Relaxed structures from a DFT study of B on C's site at the C core of the Lomer edge dislocation in SiC (F-43m)

They can include metastable forms and reference structures, such as a clean host or a free molecule. Learned potentials proposed many of the starting structures, and made any amorphous part.

The defect in the dipole's cell (BC279Si280, charge -1), relaxed in r2SCAN:
560
Lattice="15.3561 -15.482 -1.5404 15.3562 15.482 1.5401 0 0 12.3218" pbc="T T T"
Si 15.314 -13.821 0
C 13.917 -12.651 0
C 16.97 -12.723 0
Si 15.748 -9.397 0
Si 18.829 -9.442 0
Si 12.737 -9.319 0
Si 9.727 -9.207 0
C 20.432 -8.352 0
C 14.276 -8.264 0
C 17.314 -8.304 0
C 8.187 -8.195 0
C 11.27 -8.208 0
Si 6.645 -5.162 0.001
Si 9.723 -5.162 0
Si 12.733 -5.073 0
Si 15.731 -4.989 0
Si 18.82 -4.948 0
Si 21.967 -4.879 0
Si 25.124 -4.881 0.001
C 8.186 -4.178 0
C 5.177 -4.057 0
C 11.196 -4.061 0
C 14.163 -3.908 0
C 17.214 -3.861 0
C 20.338 -3.79 0
C 26.748 -3.791 0
C 23.543 -3.692 0
Si 7.037 -1.039 0
Si 9.336 -1.043 0
Si 4.18 -0.673 -0.001
Si 12.196 -0.68 0
Si 1.124 -0.581 0
Si 15.249 -0.584 0
Si 18.354 -0.516 0
Si 28.729 -0.511 -0.002
Si 21.549 -0.364 0
Si 25.539 -0.365 0
C 15.068 -14.904 1.54
Si 14.074 -11.564 1.54
Si 17.124 -11.632 1.54
C 18.76 -10.56 1.54
C 15.665 -10.489 1.54
C 12.678 -10.374 1.54
Si 8.184 -7.183 1.541
Si 11.271 -7.187 1.541
Si 14.286 -7.196 1.54
Si 17.325 -7.192 1.54
Si 20.435 -7.203 1.54
Si 23.546 -7.207 1.541
C 6.64 -6.177 1.541
C 9.734 -6.177 1.54
C 12.777 -6.119 1.54
C 15.787 -6.083 1.54
C 18.866 -6.074 1.54
C 21.987 -6.035 1.54
Si 8.186 -3.175 1.541
Si 5.249 -3.015 1.542
Si 11.123 -3.018 1.541
Si 14.039 -2.822 1.54
Si 17.095 -2.758 1.54
Si 20.255 -2.666 1.54
Si 26.832 -2.667 1.541
Si 23.544 -2.536 1.54
C 9.603 -2.051 1.54
C 6.773 -2.048 1.54
C 12.444 -1.761 1.54
C 3.936 -1.747 1.534
C 15.463 -1.672 1.54
C 18.557 -1.612 1.54
C 28.522 -1.601 1.533
C 21.769 -1.48 1.54
C 25.315 -1.479 1.539
Si 6.238 1.437 1.54
Si 10.14 1.431 1.54
Si 3.049 1.598 1.54
Si 13.327 1.595 1.54
Si 16.417 1.661 1.54
Si 19.439 1.757 1.54
Si 27.649 1.759 1.54
Si 22.257 2.083 1.539
Si 24.834 2.084 1.54
C 8.187 2.409 1.54
C 11.593 2.649 1.539
C 4.782 2.657 1.54
C 14.762 2.752 1.539
C 17.816 2.825 1.539
C 20.705 3.043 1.538
C 26.387 3.049 1.54
C 23.546 3.321 1.54
Si 6.624 5.946 1.54
Si 9.756 5.945 1.541
Si 12.906 6.036 1.54
Si 15.985 6.084 1.541
Si 18.992 6.161 1.541
Si 22 6.274 1.541
C 8.188 7.111 1.54
C 11.3 7.127 1.54
C 14.417 7.173 1.539
C 17.456 7.214 1.539
C 20.461 7.274 1.541
Si 18.992 10.411 1.543
Si 12.915 10.531 1.543
Si 15.999 10.49 1.536
C 14.515 11.626 1.537
C 17.567 11.581 1.538
Si 15.314 -13.822 3.08
C 13.917 -12.651 3.08
C 16.97 -12.723 3.08
Si 15.748 -9.397 3.08
Si 18.828 -9.442 3.08
Si 12.737 -9.32 3.08
Si 9.729 -9.208 3.08
C 20.43 -8.352 3.08
C 14.277 -8.265 3.081
C 17.313 -8.304 3.08
C 8.19 -8.197 3.08
C 11.271 -8.208 3.08
Si 6.647 -5.162 3.082
Si 9.725 -5.162 3.081
Si 12.734 -5.073 3.081
Si 15.731 -4.989 3.081
Si 18.819 -4.948 3.081
Si 21.965 -4.878 3.081
Si 25.121 -4.88 3.082
C 8.189 -4.177 3.08
C 5.181 -4.056 3.08
C 11.197 -4.061 3.081
C 14.163 -3.908 3.081
C 17.213 -3.861 3.081
C 20.337 -3.79 3.08
C 26.744 -3.79 3.08
C 23.54 -3.691 3.08
Si 7.038 -1.04 3.08
Si 9.336 -1.042 3.081
Si 4.179 -0.676 3.08
Si 12.197 -0.679 3.081
Si 1.124 -0.586 3.081
Si 15.249 -0.583 3.081
Si 18.354 -0.515 3.081
Si 28.731 -0.517 3.08
Si 21.549 -0.363 3.081
Si 25.538 -0.365 3.08
C 5.902 0.381 3.08
C 10.477 0.374 3.08
C 2.801 0.518 3.08
C 13.576 0.512 3.08
C 16.664 0.574 3.081
C 19.761 0.671 3.08
C 27.326 0.676 3.08
C 22.726 1.067 3.08
C 24.363 1.068 3.08
Si 8.189 3.578 3.08
Si 4.909 3.762 3.081
Si 11.467 3.756 3.078
Si 14.608 3.849 3.079
Si 17.658 3.918 3.079
Si 20.612 4.095 3.078
Si 26.479 4.1 3.08
Si 23.545 4.286 3.08
C 6.596 4.784 3.08
C 9.777 4.78 3.08
C 12.965 4.909 3.075
C 16.067 4.987 3.079
C 19.062 5.098 3.075
C 22.016 5.266 3.08
C 25.075 5.269 3.08
Si 11.301 8.277 3.083
Si 14.413 8.287 3.085
Si 17.438 8.286 3.085
Si 20.454 8.295 3.083
C 9.742 9.446 3.081
C 12.865 9.405 3.081
C 15.943 9.402 3.051
C 18.952 9.365 3.082
Si 14.628 12.729 3.078
Si 17.696 12.669 3.077
C 16.267 13.818 3.077
C 15.068 -14.904 4.621
Si 14.074 -11.565 4.621
Si 17.124 -11.632 4.621
C 18.76 -10.56 4.621
C 15.665 -10.489 4.621
C 12.678 -10.374 4.621
Si 8.191 -7.184 4.621
Si 11.273 -7.187 4.621
Si 14.287 -7.196 4.621
Si 17.324 -7.192 4.621
Si 20.433 -7.203 4.621
Si 23.539 -7.206 4.621
C 6.652 -6.178 4.621
C 9.738 -6.177 4.621
C 12.778 -6.119 4.621
C 15.787 -6.083 4.621
C 18.864 -6.074 4.621
C 21.981 -6.035 4.621
Si 8.187 -3.175 4.621
Si 5.25 -3.016 4.621
Si 11.124 -3.018 4.621
Si 14.04 -2.822 4.621
Si 17.095 -2.758 4.621
Si 20.254 -2.665 4.621
Si 26.832 -2.669 4.621
Si 23.544 -2.536 4.621
C 9.604 -2.05 4.621
C 6.773 -2.048 4.621
C 3.934 -1.752 4.621
C 12.445 -1.761 4.621
C 15.463 -1.672 4.621
C 18.557 -1.612 4.621
C 28.526 -1.608 4.621
C 21.768 -1.479 4.621
C 25.315 -1.48 4.621
Si 6.239 1.437 4.621
Si 10.141 1.432 4.621
Si 3.049 1.597 4.621
Si 13.328 1.597 4.621
Si 16.417 1.663 4.621
Si 19.438 1.759 4.621
Si 27.649 1.758 4.621
Si 22.256 2.085 4.621
Si 24.834 2.084 4.62
C 8.187 2.41 4.621
C 4.782 2.657 4.621
C 11.593 2.651 4.62
C 14.762 2.754 4.621
C 17.816 2.828 4.621
C 20.704 3.045 4.62
C 26.387 3.049 4.621
C 23.546 3.321 4.62
Si 6.623 5.946 4.621
Si 9.753 5.945 4.62
Si 12.901 6.03 4.614
Si 15.984 6.09 4.62
Si 18.997 6.155 4.615
Si 22.002 6.273 4.62
C 8.184 7.11 4.621
C 11.293 7.124 4.62
C 14.399 7.152 4.607
C 17.472 7.194 4.607
C 20.466 7.27 4.62
Si 18.991 10.412 4.627
Si 12.916 10.531 4.627
Si 16.001 10.507 4.603
C 14.503 11.646 4.602
C 17.583 11.601 4.604
Si 15.314 -13.821 6.161
C 13.917 -12.651 6.161
C 16.97 -12.723 6.161
Si 15.747 -9.397 6.161
Si 18.828 -9.442 6.161
Si 12.737 -9.32 6.161
Si 9.728 -9.208 6.161
C 20.43 -8.352 6.161
C 14.277 -8.265 6.161
C 17.313 -8.304 6.161
C 8.19 -8.197 6.161
C 11.271 -8.208 6.161
Si 6.647 -5.162 6.16
Si 9.725 -5.162 6.161
Si 12.734 -5.073 6.161
Si 15.731 -4.989 6.161
Si 18.819 -4.948 6.161
Si 21.965 -4.878 6.161
Si 25.121 -4.88 6.16
C 8.189 -4.177 6.161
C 5.181 -4.056 6.162
C 11.197 -4.061 6.161
C 14.163 -3.908 6.161
C 17.213 -3.86 6.161
C 20.337 -3.79 6.161
C 26.744 -3.79 6.162
C 23.54 -3.691 6.161
Si 7.038 -1.039 6.161
Si 9.336 -1.042 6.161
Si 4.179 -0.676 6.162
Si 12.197 -0.679 6.161
Si 1.124 -0.586 6.161
Si 15.249 -0.583 6.161
Si 18.354 -0.515 6.161
Si 28.731 -0.517 6.161
Si 21.548 -0.363 6.161
Si 25.538 -0.365 6.161
C 5.902 0.381 6.161
C 10.477 0.374 6.161
C 2.801 0.518 6.161
C 13.576 0.512 6.161
C 16.664 0.575 6.161
C 19.761 0.672 6.161
C 27.326 0.676 6.161
C 22.726 1.068 6.161
C 24.363 1.068 6.161
Si 8.189 3.578 6.161
Si 4.909 3.762 6.161
Si 11.468 3.759 6.161
Si 14.608 3.852 6.161
Si 17.657 3.921 6.161
Si 20.61 4.098 6.161
Si 26.479 4.1 6.161
Si 23.544 4.286 6.161
C 6.596 4.784 6.161
C 9.777 4.781 6.161
C 12.967 4.914 6.161
C 16.067 4.991 6.161
C 19.059 5.103 6.161
C 22.016 5.267 6.161
C 25.075 5.269 6.161
Si 11.287 8.28 6.161
Si 14.386 8.274 6.161
Si 17.456 8.274 6.161
Si 20.466 8.295 6.161
C 9.727 9.445 6.161
C 12.825 9.401 6.161
B 15.934 9.403 6.161
C 18.982 9.362 6.161
Si 14.632 12.714 6.161
Si 17.691 12.657 6.161
C 16.267 13.814 6.161
C 15.067 -14.901 7.703
Si 14.074 -11.564 7.701
Si 17.124 -11.631 7.701
C 18.76 -10.559 7.701
C 15.665 -10.488 7.701
C 12.678 -10.373 7.701
Si 8.184 -7.184 7.701
Si 11.271 -7.187 7.701
Si 14.286 -7.196 7.701
Si 17.325 -7.192 7.701
Si 20.435 -7.203 7.701
Si 23.546 -7.207 7.701
C 6.64 -6.177 7.701
C 9.734 -6.177 7.701
C 12.777 -6.119 7.701
C 15.787 -6.083 7.701
C 18.866 -6.074 7.701
C 21.987 -6.035 7.701
Si 8.186 -3.175 7.701
Si 5.249 -3.015 7.7
Si 11.123 -3.018 7.701
Si 14.039 -2.822 7.701
Si 17.095 -2.758 7.701
Si 20.255 -2.665 7.701
Si 26.832 -2.667 7.701
Si 23.544 -2.536 7.701
C 9.604 -2.051 7.702
C 6.773 -2.047 7.702
C 12.445 -1.761 7.701
C 3.936 -1.748 7.707
C 15.463 -1.672 7.701
C 18.557 -1.612 7.701
C 28.522 -1.601 7.708
C 21.769 -1.479 7.701
C 25.315 -1.479 7.702
Si 6.238 1.437 7.701
Si 10.141 1.433 7.701
Si 3.049 1.598 7.701
Si 13.328 1.597 7.701
Si 16.417 1.663 7.701
Si 19.438 1.759 7.701
Si 27.649 1.759 7.701
Si 22.256 2.085 7.701
Si 24.834 2.084 7.701
C 8.187 2.41 7.701
C 4.782 2.657 7.701
C 11.593 2.651 7.702
C 14.762 2.754 7.701
C 17.816 2.828 7.701
C 20.704 3.045 7.702
C 26.387 3.05 7.701
C 23.546 3.321 7.702
Si 6.623 5.946 7.701
Si 9.754 5.945 7.702
Si 12.901 6.031 7.708
Si 15.984 6.09 7.702
Si 18.996 6.156 7.707
Si 22.002 6.273 7.702
C 8.184 7.11 7.701
C 11.293 7.124 7.702
C 14.399 7.152 7.716
C 17.472 7.194 7.715
C 20.465 7.27 7.702
Si 18.991 10.412 7.696
Si 12.916 10.531 7.696
Si 16.001 10.506 7.719
C 14.503 11.646 7.72
C 17.583 11.601 7.718
Si 15.314 -13.818 9.241
C 16.969 -12.722 9.241
C 13.916 -12.649 9.241
Si 15.747 -9.397 9.241
Si 18.829 -9.442 9.241
Si 12.737 -9.319 9.241
Si 9.727 -9.207 9.242
C 20.432 -8.352 9.241
C 14.276 -8.264 9.241
C 17.314 -8.304 9.241
C 8.187 -8.196 9.242
C 11.27 -8.208 9.242
Si 6.645 -5.162 9.24
Si 9.723 -5.163 9.241
Si 12.733 -5.073 9.241
Si 15.731 -4.989 9.241
Si 18.82 -4.948 9.241
Si 21.967 -4.879 9.241
Si 25.124 -4.881 9.241
C 8.186 -4.178 9.241
C 5.177 -4.057 9.241
C 11.196 -4.061 9.241
C 14.163 -3.908 9.241
C 17.214 -3.861 9.241
C 20.338 -3.79 9.241
C 26.748 -3.791 9.241
C 23.543 -3.692 9.241
Si 7.038 -1.039 9.241
Si 9.336 -1.042 9.242
Si 4.18 -0.673 9.243
Si 12.197 -0.679 9.241
Si 1.124 -0.581 9.242
Si 15.249 -0.583 9.241
Si 18.354 -0.515 9.241
Si 28.729 -0.511 9.243
Si 21.549 -0.364 9.241
Si 25.538 -0.364 9.242
C 5.902 0.382 9.243
C 10.477 0.374 9.242
C 2.8 0.52 9.243
C 13.575 0.512 9.241
C 16.664 0.574 9.241
C 19.761 0.672 9.241
C 27.324 0.679 9.244
C 22.726 1.068 9.242
C 24.363 1.068 9.242
Si 8.189 3.578 9.242
Si 4.909 3.762 9.241
Si 11.467 3.756 9.244
Si 14.608 3.849 9.243
Si 17.658 3.918 9.243
Si 20.612 4.096 9.244
Si 26.478 4.101 9.241
Si 23.544 4.286 9.242
C 6.596 4.784 9.242
C 9.777 4.781 9.242
C 12.964 4.909 9.247
C 16.067 4.987 9.244
C 19.062 5.098 9.247
C 22.016 5.266 9.242
C 25.075 5.269 9.242
Si 11.301 8.277 9.239
Si 14.413 8.287 9.237
Si 17.438 8.285 9.236
Si 20.454 8.295 9.239
C 9.742 9.446 9.241
C 12.865 9.406 9.241
C 18.952 9.365 9.24
Si 14.628 12.729 9.244
Si 17.696 12.669 9.245
C 16.267 13.818 9.245
C 15.943 9.403 9.271
C 15.067 -14.901 10.78
Si 14.074 -11.564 10.782
Si 17.124 -11.631 10.782
C 18.761 -10.559 10.782
C 15.665 -10.488 10.782
C 12.677 -10.373 10.782
Si 8.184 -7.183 10.782
Si 11.27 -7.187 10.782
Si 14.286 -7.196 10.782
Si 17.325 -7.192 10.782
Si 20.436 -7.203 10.782
Si 23.546 -7.207 10.782
C 6.639 -6.176 10.782
C 9.733 -6.177 10.782
C 12.777 -6.119 10.782
C 15.787 -6.083 10.782
C 18.867 -6.074 10.782
C 21.988 -6.035 10.782
Si 8.185 -3.176 10.782
Si 5.248 -3.016 10.782
Si 11.123 -3.019 10.782
Si 14.039 -2.823 10.781
Si 17.095 -2.759 10.781
Si 20.255 -2.666 10.781
Si 26.834 -2.668 10.782
Si 23.545 -2.537 10.782
C 9.603 -2.052 10.782
C 6.771 -2.048 10.781
C 3.931 -1.754 10.782
C 12.444 -1.761 10.781
C 15.463 -1.672 10.781
C 18.558 -1.613 10.781
C 28.527 -1.607 10.782
C 21.77 -1.48 10.781
C 25.317 -1.48 10.782
Si 6.239 1.438 10.782
Si 10.14 1.431 10.783
Si 3.049 1.6 10.782
Si 13.327 1.595 10.782
Si 16.417 1.661 10.782
Si 19.439 1.757 10.782
Si 27.648 1.762 10.782
Si 22.257 2.083 10.783
Si 24.834 2.085 10.782
C 8.187 2.41 10.782
C 11.592 2.649 10.784
C 4.782 2.658 10.782
C 14.762 2.752 10.783
C 17.816 2.826 10.782
C 20.704 3.043 10.783
C 26.386 3.052 10.782
C 23.545 3.321 10.782
Si 6.624 5.946 10.782
Si 9.756 5.945 10.781
Si 12.906 6.036 10.781
Si 15.985 6.084 10.781
Si 18.992 6.161 10.781
Si 22 6.274 10.781
C 8.188 7.111 10.782
C 11.3 7.127 10.782
C 14.417 7.173 10.783
C 17.456 7.215 10.783
C 20.461 7.274 10.781
Si 18.992 10.411 10.779
Si 12.915 10.531 10.78
Si 15.999 10.49 10.787
C 14.515 11.626 10.785
C 17.567 11.581 10.784
C 5.902 0.381 12.321
C 10.477 0.372 12.322
C 2.8 0.52 12.321
C 13.575 0.51 12.322
C 16.664 0.573 12.322
C 19.761 0.67 12.322
C 27.325 0.679 12.32
C 22.727 1.066 12.322
C 24.364 1.068 12.321
Si 8.19 3.578 12.322
Si 4.909 3.762 12.322
Si 11.469 3.758 12.322
Si 14.609 3.848 12.322
Si 17.658 3.917 12.322
Si 20.609 4.098 12.322
Si 26.478 4.101 12.322
Si 23.543 4.287 12.322
C 6.597 4.785 12.322
C 9.779 4.782 12.322
C 12.97 4.916 12.322
C 16.068 4.988 12.322
C 19.056 5.104 12.322
C 22.014 5.268 12.322
C 25.074 5.27 12.322
Si 11.301 8.277 12.322
Si 14.41 8.286 12.322
Si 17.441 8.285 12.322
Si 20.455 8.295 12.322
C 9.744 9.446 12.322
C 12.865 9.406 12.322
C 15.943 9.401 12.322
C 18.953 9.365 12.322
Si 14.634 12.724 12.322
Si 17.69 12.661 12.322
C 16.267 13.816 12.322
